First-principles data

the reaction Ir(CH2CHCH2)(CH2CCH2)* → Ir(CH2CHCH2)* + CH2CCH2* on Ir(211) was studied in rev-vdW-DF2 (remark: this method missed its lab check), where its forward activation barrier from the adsorbed reactant equals 0.76 eV. Within optB88-vdW//rev-vdW-DF2, the elementary step MoH(CO)* + * → MoH* + CO* on Mo(110) (remark: the same calculation in rev-vdW-DF2 missed its lab check) is found to have a forward activation barrier from the adsorbed reactant of 0.58 eV. Within rev-vdW-DF2, the elementary step CH2C(C)C(C)CO* + * → CH2C(C)CC* + CO* on Ru(0001) (remark: this method missed its lab check) is found to have a forward activation barrier from the adsorbed reactant of 0.65 eV. TaBr3* dissociation to TaBr2* + Br* over ε-TaN(10-11) with N termination was studied in rev-vdW-DF2 (remark: this method missed its lab check), where its forward activation barrier from the adsorbed reactant equals 0.19 eV. Within rev-vdW-DF2, the reaction Ni(iPr-amd)* → Ni(CH3CH(CH3)NC(CH2)NCH(CH3)CH3)* + H* on Si-terminated NiSi2(111) (iPr-amd: N,N'-diisopropylacetamidinate) (remark: this method missed its lab check; the barrier may be too low, as DFT didn't follow the whole path) is found to have a forward activation barrier from the adsorbed reactant of 1.50 eV. the reaction RhCl* → Rh* + Cl* on Rh(211) precovered with 7.5 O per nm² (1.07 nm² cell) was studied in r2SCAN+rVV10//rev-vdW-DF2 (remark: the same calculation in rev-vdW-DF2 missed its lab check on clean surfaces' barriers; the layer rearranges into a higher form than its reference, and a lower one may exist; the barrier may be far too high, as the path may not begin at the reactant's lowest pose; the surface itself rearranges; the slab's lower magnetic state isn't used), where its forward activation barrier from the adsorbed reactant equals 0.77 eV. the reaction MoO2Cl2* → MoOCl2* + O* on Si-terminated tetragonal MoSi2(112) was studied in RPBE//rev-vdW-DF2, where its forward activation barrier from the adsorbed reactant equals 0.52 eV and its saddle-point energy with respect to the gaseous reactant equals -0.88 eV.